DFT results

formula, space group, method, result
La3YSn12, P4/mmm, DFT-r2SCAN, nearest neighbours (Sn–Sn) 3.31 Å; nearest neighbours (Y–Sn) 3.31 Å; nearest neighbours (La–Sn) 3.38 Å
monoclinic CuSeO₃ (cupric selenite), "P2₁/c, No. 14", DFT-r2SCAN, elastic constant (C44) 21.3 GPa; elastic constant (C55) 34.8 GPa; elastic constant (C66) 28.0 GPa; elastic constant (C15) 13.5 GPa; elastic constant (C25) 5.5 GPa; elastic constant (C35) 1.2 GPa
1T-cobalt diselenide, -, r2SCAN+rVV10, nearest neighbours (Co–Se) 2.35 Å
hexagonal SrAg₃In₂, "P6₃/mmc, No. 194", DFT-r2SCAN, unscreened plasma energy of free electrons 5.40 eV; least unscreened plasma energy over polarisations 4.24 eV; lowest plasmon 8.71 eV; plasmonic quality −ε1/ε2 at 633 nm 0.45; sunlight absorbed by an opaque piece 32 %; daylight through a 10 nm film 27 %